tetragonal NiRh4CuAl2 (P4/mmm, tetragonal) was studied in r2SCAN + SOC, where its orbital moments (spins along c, Rh) equals 0.020 μB and its orbital moments (spins along a, Rh) equals 0.021 μB.

Within r2SCAN + SOC, tetragonal NbNiIrGa (I-4m2, tetragonal) is found to have an orbital moments (spins along c, Nb) of 0.011 μB, an orbital moments (spins along c, Ni) of 0.032 μB, an orbital moments (spins along c, Ir) of 0.029 μB and an orbital moments (spins along a, Ir) of 0.002 μB.

hexagonal Nb2Co3Zn (P6_3/mmc, hexagonal) was studied in r2SCAN + SOC, where its orbital moments (spins along a, Nb) equals 0.000 μB.

tetragonal V3Cr2Ga (P4/mmm, tetragonal) was studied in r2SCAN + SOC, where its orbital moments (spins along c, Cr) equals -0.006 μB and its orbital moments (spins along a, Cr) equals -0.005 μB.

Within r2SCAN + SOC, CeFe4Al8 (I4/mmm) is found to have an orbital moments (spins along c, Ce) of -0.093 μB, an orbital moments (spins along c, Fe) of 0.070 μB, an orbital moments (spins along [1 −1 0], Ce) of -0.073 μB and an orbital moments (spins along [1 −1 0], Fe) of 0.051 μB.

Within r2SCAN + SOC, V3Cr (R-3m) is found to have an orbital moments (spins along c, Cr) of -0.011 μB and an orbital moments (spins along a, Cr) of -0.013 μB.

Within r2SCAN + SOC, tetragonal MnPd4PtP (P4/mmm, tetragonal) is found to have an orbital moments (spins along c, Mn) of 0.021 μB, an orbital moments (spins along c, Pt) of 0.010 μB, an orbital moments (spins along a, Mn) of 0.019 μB and an orbital moments (spins along a, Pt) of 0.017 μB.

Zr2Mn3Ir (R-3m) was studied in r2SCAN + SOC, where its orbital moments (spins along [1 −1 0.26], Zr) equals -0.016 μB, its orbital moments (spins along [1 −1 0.26], Mn) equals 0.024 μB, its orbital moments (spins along [1 −1 0.26], Ir) equals 0.008 μB, its orbital moments (spins along [110], Zr) equals -0.014 μB, its orbital moments (spins along [110], Mn) equals 0.022 μB and its orbital moments (spins along [110], Ir) equals 0.005 μB.

orthorhombic Rh2NiGe (Fmmm, orthorhombic) was studied in r2SCAN + SOC, where its orbital moments (spins along b, Ni) equals 0.037 μB.

Within r2SCAN + SOC, orthorhombic Ba4Mn2O7 (Cmce, orthorhombic) is found to have an orbital moments (spins along c, Mn) of -0.011 μB and an orbital moments (spins along b, Mn) of -0.009 μB.

Within r2SCAN + SOC, Mn3Co (P4/mmm) is found to have an orbital moments (spins along c, Co) of 0.050 μB and an orbital moments (spins along a, Co) of 0.050 μB.

Within r2SCAN + SOC, TaFe2Pd8 (C2/m) is found to have an orbital moments (spins along b, Fe) of 0.062 μB, an orbital moments (spins along [0.30 0 1], Ta) of -0.011 μB and an orbital moments (spins along [0.30 0 1], Fe) of 0.073 μB.

MnCo5Ga4 (P4/mmm) was studied in r2SCAN + SOC, where its orbital moments (spins along c, Mn) equals 0.014 μB and its orbital moments (spins along a, Mn) equals 0.014 μB.

Within r2SCAN + SOC, tetragonal Sc2TiCo5Si2 (P4/mbm, tetragonal) is found to have an orbital moments (spins along c, Sc) of -0.009 μB, an orbital moments (spins along c, Si) of 0.000 μB, an orbital moments (spins along a, Sc) of -0.009 μB and an orbital moments (spins along a, Si) of -0.002 μB.

Within r2SCAN + SOC, orthorhombic MgZrTi (Cmcm, orthorhombic) is found to have an orbital moments (spins along [1 −0.02 0], Ti) of -0.012 μB and an orbital moments (spins along [140], Ti) of -0.019 μB.

orthorhombic Ni2CrS4 (Imma, orthorhombic) was studied in r2SCAN + SOC, where its orbital moments (spins along c, Cr) equals -0.013 μB and its orbital moments (spins along b, Cr) equals -0.013 μB.

La3FeAl3Si2 (P-62m) was studied in r2SCAN + SOC, where its orbital moments (spins along c, La) equals -0.006 μB, its orbital moments (spins along c, Fe) equals 0.053 μB and its orbital moments (spins along b, Fe) equals 0.050 μB.

Within r2SCAN + SOC, tetragonal V2CrNi (P4/mmm, tetragonal) is found to have an orbital moments (spins along c, Cr) of -0.003 μB and an orbital moments (spins along a, Cr) of -0.003 μB.

Within r2SCAN + SOC, Ni4Rh3Ir (C2/m) is found to have an orbital moments (spins along [1 0 0.48], Ir) of 0.085 μB and an orbital moments (spins along b, Ir) of 0.134 μB.

Within r2SCAN + SOC, Mn2FeSn (Imm2) is found to have an orbital moments (spins along b, Fe) of 0.061 μB and an orbital moments (spins along a, Fe) of 0.058 μB.

Within r2SCAN + SOC, hexagonal Ta2Ni3Ge (P6_3/mmc, hexagonal) is found to have an orbital moments (spins along c, Ge) of 0.003 μB and an orbital moments (spins along a, Ge) of 0.000 μB.

Within r2SCAN + SOC, tetragonal MoMn2Pd9 (P4/mmm, tetragonal) is found to have an orbital moments (spins along c, Mo) of -0.001 μB, an orbital moments (spins along c, Mn) of 0.015 μB, an orbital moments (spins along a, Mo) of -0.002 μB and an orbital moments (spins along a, Mn) of 0.016 μB.

tetragonal V2CrIr2CuAl2 (P-4m2, tetragonal) was studied in r2SCAN + SOC, where its orbital moments (spins along c, Cr) equals 0.039 μB, its orbital moments (spins along a, V) equals 0.005 μB and its orbital moments (spins along a, Cr) equals 0.020 μB.

Within r2SCAN + SOC, orthorhombic HfCoRhCu (Pmmm, orthorhombic) is found to have an orbital moments (spins along a, Hf) of -0.011 μB and an orbital moments (spins along b, Hf) of -0.013 μB.

Within r2SCAN + SOC, orthorhombic VCrRhIr (Pmmm, orthorhombic) is found to have an orbital moments (spins along c, Cr) of 0.027 μB.

Sc3CoCu (Fmmm) was studied in r2SCAN + SOC, where its orbital moments (spins along c, Co) equals 0.019 μB and its orbital moments (spins along b, Co) equals 0.017 μB.

Within r2SCAN + SOC, orthorhombic Ti6Co5Pt (Immm, orthorhombic) is found to have an orbital moments (spins along c, Pt) of 0.026 μB and an orbital moments (spins along a, Pt) of 0.024 μB.

tetragonal CrPt9Al2 (P4/mmm, tetragonal) was studied in r2SCAN + SOC, where its orbital moments (spins along [110], Cr) equals 0.113 μB.

Within r2SCAN + SOC, orthorhombic Cr2Rh5Ir (Amm2, orthorhombic) is found to have an orbital moments (spins along [3 0 −1], Ir) of 0.061 μB.

tetragonal CrFeNi6 (P4/mmm, tetragonal) was studied in r2SCAN + SOC, where its orbital moments (spins along c, Cr) equals -0.001 μB, its orbital moments (spins along c, Fe) equals 0.048 μB, its orbital moments (spins along a, Cr) equals -0.005 μB and its orbital moments (spins along a, Fe) equals 0.048 μB.

monoclinic CoNi4Rh2Ir (P2/m, monoclinic) was studied in r2SCAN + SOC, where its orbital moments (spins along [1 0 −0.43], Co) equals 0.100 μB, its orbital moments (spins along [1 0 −0.43], Ir) equals 0.082 μB, its orbital moments (spins along [1 0 0.60], Co) equals 0.090 μB and its orbital moments (spins along [1 0 0.60], Ir) equals 0.082 μB.

Within r2SCAN + SOC, Co8NiSi4B2 (I-42m) is found to have an orbital moments (spins along c, Ni) of 0.002 μB, an orbital moments (spins along c, B) of -0.002 μB, an orbital moments (spins along a, Co) of 0.023 μB, an orbital moments (spins along a, Ni) of 0.000 μB and an orbital moments (spins along a, B) of -0.001 μB.